Within PET-OMat-S (machine-learned potential), HfNbGe2Si2 (C2, No. 5) (+1% uniaxial strain along [010]) is found to have an energy relative to the unstrained cell of 0.968 meV/atom and a uniaxial stress, positive in tension of 1.873 GPa. 3C-GeC (+3.6% uniaxial strain along [111], other dimensions held) was studied in HSE06+D3(BJ)-ATM (remark: doubtful: it includes the strain energy of another functional's geometry), where its energy relative to the unstrained cell equals 44.95 meV/atom. Within PET-OMAD-S (machine-learned potential), Ni5Ge3 (C2/c, No. 15) (+1% uniaxial strain along [001]) is found to have an energy relative to the unstrained cell of 0.525 meV/atom and a uniaxial stress, positive in tension of 1.457 GPa. InGa3O6 (R3, No. 146) (-2.25% uniaxial strain along [0001]) was studied in PET-MAD-S 1.6+D3(BJ) (machine-learned potential), where its energy relative to the unstrained cell equals 4.288 meV/atom and its uniaxial stress, positive in tension equals -5.934 GPa.